formula	symmetry	method	remark	average electron effective mass [m₀]
LuScIn2N4	P2/m	mBJ	-	0.39
AgSnBr3	P1	DFT-PBEsol	doubtful	0.47
Cd2Rb2F4BrCl	I4mm	r2SCAN+D4	-	0.44
GaAg2BiS4	I-4	MS-B86bl	-	0.63
Al3P2As	Imm2	DFT-PBEsol	doubtful	0.31
Al3As2Sb	P6_3mc	DFT-r2SCAN	doubtful	0.36
BeMg3S2Se2	R3m	MN15-L	-	0.43
SnBaS3	R-3c	MS1	-	1.13
Ga5InSe5S	Cm	r2SCAN+D3(BJ)	-	0.15
AlSc3GeO8	Cm	DFT (LDA)	-	0.74
SnCaAs2	I-42d	DFT (LDA)	-	0.14
AgK2Cs3Sb2	R-3m	OFR2	-	0.21
ScLu3C2F4	Cm	rVV10	doubtful	0.54
Cs2TaOBr3Cl2	Fmm2	DFT (LDA)	-	1.06
W2MoN6	C222	BEEF-vdW	-	0.25
Sr3OS2	P-3m1	MS2	-	0.45